Computed values

compound & symmetry & method & remark & total magnetic moment per atom [μ_B/atom] \\
\hline
Ag$_{4}$CuIr$_{3}$(SO$_{4}$)$_{8}$ & P$\bar{1}$ & r²SCAN & the magnetic order is undecided & 0.04 \\
LaO(O2) & Cmcm & r2SCAN+rVV10 & - & 0.00 \\
Ti$_{5}$Sn$_{3}$ & P6$_{3}$/mcm & r²SCAN & - & 0.00 \\
BaRhBi$_{2}$ & Cmcm & r2SCAN+rVV10 & - & 0.00 \\